Computed values

When a surface Ru atom (bonded to 9 Ru, and to N of the adsorbate; level with the adsorbate-free surface's top heavy atom) beside intact adsorbed pyridine on bare Ru(0001) surface (coverage 0.99 per nm²) is calculated with PBEsol ΔSCF on r2SCAN+rVV10 geometries (remark: its lab check passed, but had no case like this), the Ru 3d5/2 binding energy (referenced to the Fermi level, calibrated to one measured line) is 279.89 eV and the XPS chemical shift of Ru 3d5/2 from the substrate component is -0.11 eV.
We ran r2SCAN ΔSCF on r2SCAN+rVV10 geometries on a surface Ru atom (bonded to 6 Al and 4 Ru, and to Si and Cl of the adsorbate; 0.2 Å above the adsorbate-free surface's top heavy atom) beside reacted SiMe3Cl (split into C2H6Si (on Ru), CH3 (on Ru) and Cl (on Al and Ru)) on clean RuAl(110) (coverage 1.00 per nm²) (remark: its lab check passed, but had no case like this; its calibration, in a metal, may not carry over; other products may be lower) and found that its Ru 3d5/2 binding energy (referenced to the Fermi level, calibrated to one measured line) is 278.95 eV.
When a Ru atom (bonded to 4 O) of intact adsorbed RuO4 on F-terminated m-HfO2(-111) (18.3 F nm⁻²) (coverage 0.76 per nm²) is calculated with HSE06 ΔSCF on r2SCAN+rVV10 geometries (remark: its lab check passed, but had no case like this; the surface is metastable, as it has a lower form; its calibration, in a metal, may not carry over; a bond of the surface opens; less sure, as electrons probably drifted into a level that the hole pulls down; functionals disagree widely; less sure for a transition metal in a compound), the Ru 3d5/2 core-level binding energy (CLBE, from the surface's pre-adsorption vacuum level, aligned to one measured peak) is 296.03 eV.
We ran r2SCAN ΔSCF on r2SCAN+rVV10 geometries on a Ru atom (bonded to 10 C, and to Al of the surface) of intact adsorbed Ru(EtCp)2 on bare α-Al2O3(0001) (coverage 0.73 per nm²) (remark: its lab check passed, but had no case like this; its calibration, in a metal, may not carry over; less sure for a transition metal in a compound) and found that its Ru 3d5/2 core-level binding energy (CLBE, from the surface's pre-adsorption vacuum level, aligned to one measured peak) is 286.17 eV.